crystal, system, theory, "d(I_ads–Ir_surf), shortest [angstrom]", I-H bond length of the adsorbed species [angstrom]
MeCp-precovered Ir(111) (1.9 ligands/nm²) with adsorbed HI, simulation cell of 1.61 nm² in the surface plane, rev-vdW-DF2, 2.70, 1.68